At the HSE06 level, V_O near the HfO2/GaN(0001) interface (Ga-face (0001) GaN/a-HfO2 interface 1, site 3.0 Å into the HfO2, bonded to 3 Hf) (remark: one site in one model; one charge is only metastable; the glass itself may hold the carrier; includes a wider rearrangement of the stack; the defect moves or rebonds away from this site; a lower structure may be missing; this method missed its lab check; includes rebonding) shows a vertical level above valence band of GaN (charge +1 to +2) of 2.42 eV, a relaxation energy after the vertical transition (charge +1 to +2) of 1.51 eV and a mass-weighted displacement ΔQ between the charge states (+2/+1) of 20.3 amu^½ Å.
According to HSE06, an N vacancy near the interface of Al0.5Ga0.5N strained in-plane to the GaN(0001) lattice (N-polar (000-1) GaN/Al0.5Ga0.5N interface 2, 4.1 Å into the Al0.5Ga0.5N, site with 2 Al and 2 Ga bonds) (remark: one site in one model; this method missed its lab check) has a vertical level above valence band of GaN (charge +1 to 0) of 3.74 eV, a relaxation energy after the vertical transition (charge +1 to 0) of 0.63 eV, a vertical level above valence band of GaN (charge 0 to +1) of 2.32 eV, a relaxation energy after the vertical transition (charge 0 to +1) of 0.79 eV and a mass-weighted displacement ΔQ between the charge states (+1/0) of 2.6 amu^½ Å.
According to HSE06, N on O's site near the interface of Al2O3 on GaN(0001) (2.7 Å into the amorphous Al2O3 from interface 1, the Ga face, (0001), of GaN against Al2O3, at a site bonded to 3 Al) (remark: one site in one model; this method missed its lab check) has a vertical level above valence band of GaN (charge 0 to -1) of 2.71 eV, a relaxation energy after the vertical transition (charge 0 to -1) of 1.24 eV, a vertical level above valence band of GaN (charge -1 to 0) of 0.29 eV, a relaxation energy after the vertical transition (charge -1 to 0) of 1.18 eV and a mass-weighted displacement ΔQ between the charge states (0/-1) of 1.9 amu^½ Å.
According to HSE06, interstitial H near the interface of SiO2 on the polar faces of GaN (1.6 Å into the amorphous SiO2 from interface 1, the Ga face, (0001), of GaN against SiO2, bonded to 1 O at charge +1, bonded to 1 Ga at charge -1) (remark: one site in one model; a metastable level; the H stays a proton, with its electrons on the stack's own atoms; this method missed its lab check) has a vertical level above valence band of GaN (charge 0 to +1) of 1.83 eV, a relaxation energy after the vertical transition (charge 0 to +1) of 1.21 eV and a mass-weighted displacement ΔQ between the charge states (+1/0) of 4.2 amu^½ Å.
At the HSE06 level, an Al vacancy near the interface of Al0.25Ga0.75N strained in-plane to the GaN(0001) lattice (3.5 Å into Al0.25Ga0.75N from interface 2, N-face GaN (000-1) / Al0.25Ga0.75N, 4-fold N coordination) (remark: one site in one model; a metastable level; the defect moves or rebonds away from this site; this method missed its lab check; includes rebonding) shows a vertical level above valence band of GaN (charge +3 to +2) of 2.03 eV, a relaxation energy after the vertical transition (charge +3 to +2) of 1.17 eV, a vertical level above valence band of GaN (charge +2 to +3) of -0.30 eV, a relaxation energy after the vertical transition (charge +2 to +3) of 1.17 eV and a mass-weighted displacement ΔQ between the charge states (+3/+2) of 13.7 amu^½ Å.
According to HSE06, V_N near the Al2SiO5/GaN(0001) interface (d = 6.1 Å from interface 2 into GaN, (000-1) N-face of GaN abutting Al2SiO5, NN: 4 Ga) (remark: one site in one model; a metastable level; this method missed its lab check) has a vertical level above valence band of GaN (charge +2 to +1) of 1.74 eV, a relaxation energy after the vertical transition (charge +2 to +1) of 0.98 eV, a vertical level above valence band of GaN (charge +1 to +2) of -0.07 eV, a relaxation energy after the vertical transition (charge +1 to +2) of 0.83 eV and a mass-weighted displacement ΔQ between the charge states (+2/+1) of 3.6 amu^½ Å.